Computed values

rev-vdW-DF2 predicts that the band of the C-H stretch of CH3 bonded to two Mo and Pt (the highest in wavenumber of 3 such; one mode per cell) at the reacting site after the step Pt(MeCp)Me3 → Pt(MeCp)Me2* + Me* on bare Mo(110) (1.1 nm² cell) (remark: other bonds also changed, which the equation doesn't show; the product may have lower forms) has a d_avg of the bonds involved in the stretching mode of 1.105 Å. r2SCAN+rVV10 gives the reaction O-H* + FeCp2 → O-Fe(C5H5)* + CpH (first ligand exchange) on α-cristobalite SiO2(101) with 4.9 single silanols per nm² (1.63 nm² cell) (remark: this method missed its lab check on barriers; a higher saddle may lie on the way; a spin crossing wasn't calculated; a structure isn't fully relaxed; its electronic state is in doubt; the path was followed in a higher electronic state) a barrier height referenced to the adsorbed state of 2.22 eV, an E_TS relative to separated reactants of 1.48 eV, a reverse barrier height with respect to the products in their adsorbed state of 1.00 eV and an overall kinetic barrier for reaction and desorption (largest cumulative climb between any state and a later one) of 2.22 eV. r2SCAN-D4/SMD//B3LYP-D4 predicts that Si-N bond breaking in silicon nitride (modeled by the cluster Si(NH2)2(OH)-N(SiH3)2) by an aqueous F⁻/NH4⁺ etchant (extra explicit H2O: 3, etchant: 1 mol/L, preassociated, mechanism: associative) (remark: this method missed its lab check; probably overstates the barrier, as another protonated group would leave first; ωB97M-V's Si-N barriers are far below those from measured etch rates) has an activation free energy at 25 °C (largest rise from the reactants or any earlier minimum) of 64.5 kJ/mol and a decadic logarithm of the Eyring–Polanyi rate per bond in s⁻¹ at 25 °C with the pre-formed etchant complex at 1 mol dm⁻³ of 1.5. binary-encounter-Bethe (BEB) theory on Hartree-Fock orbitals with an ωB97M-V threshold predicts that gaseous P(OH)(OiPr)2 (name: hydroxydiisopropoxyphosphine) (remark: not checked against measurements) has a σ_ion (total, electron impact, 70 eV) of 22.3 Å², a σ_ion (total, electron impact, 100 eV) of 22.2 Å², a σ_ion (total, electron impact, 200 eV) of 18.2 Å², a σ_ion (total, electron impact, 500 eV) of 10.9 Å² and a σ_ion (total, electron impact, 1000 eV) of 6.67 Å².